DFT results

r²SCAN+rVV10 gives the reaction O-[C6H11]* + MoO2Cl2 → O-MoOCl2(O[C6H11])* at a full inhibitor layer of 3-hexyne (bound by hexyne + H* → C6H11*; 2.8 per nm²), less one molecule per cell, on wurtzite-type CoO(0001) surface with a bridging OH coverage of 5.7 nm⁻² (model of the native oxide of Co) (lateral cell area: 1.40 nm²) (remark: an unconfirmed saddle; its electronic state is in doubt) a reacting C-O distance at the transition state (shorter of two) of 1.37 Å, a larger reactive C-O separation at the transition state of 1.80 Å and an interatomic distance between the reacting molybdenum and oxygen atoms at the transition state of 1.97 Å.